* aqueous [Cu(H2PO4)(H2O)3], roughly tetrahedral, singlet, ligand bound by 1 phosphoryl O, protonated at phosphoryl O ×2; ligand, in any protonation state: phosphate: B3LYP-D4/C-PCM with no outer waters bond length from Cu to the ligand's phosphoryl O 2.005 Å, shortest Cu–O(water) distance 2.029 Å, longest Cu–OH2 bond length 2.380 Å